Simulation summary

Formula	Symmetry	Case	Theory	Remark	Result	measured
Al8PAs3Sb4	No. 6	neutral V_Al center (site 5 of 8), 32-atom simulation cell	HSE06 hybrid DFT	doubtful	theoretical widest gap near the Fermi level 0.508 eV; net spin moment of the cell 0.500 μB; largest spin moment on one atom 0.276 μB	-
ZrSe3 (zirconium triselenide)	No. 11	Pt_Zr center, Pt doping level: 12.5%	MVS	-	theoretical widest gap near the Fermi level 0.755 eV; theoretical gap between filled and empty levels 0.755 eV	undoped ZrSe3 (ZrSe3 type, P21/m): optical gap 1.25 eV
SnGe2As4	P-42m	Ga substituting for Ge, 1 in 8	HSE06 hybrid DFT	-	theoretical widest gap near the Fermi level 0.474 eV; theoretical gap between filled and empty levels 0.000 eV	-
ZnBeSe2	No. 115	neutral V_Zn center, 32-atom simulation cell	MN12-SX	doubtful: a hybrid seldom loses a moment, so this one has probably kept a false state from its start	theoretical widest gap near the Fermi level 3.257 eV; theoretical gap between filled and empty levels 0.000 eV; net spin moment of the cell 0.000 μB; largest spin moment on one atom 0.000 μB	-
HfZnN2	No. 122	S_N center, 1 in every 16 substituted	HSE06 hybrid DFT	-	theoretical widest gap near the Fermi level 2.821 eV; theoretical gap between filled and empty levels 0.000 eV	-
Bi2Se2Te	-	S_Se center (3-fold site) in a sheet, S doping level: 25%	sX-LDA	-	theoretical widest gap near the Fermi level 1.215 eV; theoretical gap between filled and empty levels 1.215 eV	-
GaNaGeO4	No. 82	N_O center, 1 in every 20 substituted	RS-DDH	-	theoretical widest gap near the Fermi level 5.302 eV; theoretical gap between filled and empty levels 5.302 eV; net spin moment of the cell 1 μB; largest spin moment on one atom 0.611 μB	-
In2Ga2Al3N7	R3m	neutral Al vacancy (site 1 of 3), 42-atom cell	HSE06 hybrid DFT	-	theoretical widest gap near the Fermi level 0.335 eV; theoretical gap between filled and empty levels 0.335 eV; net spin moment of the cell 3 μB; largest spin moment on one atom 0.600 μB	-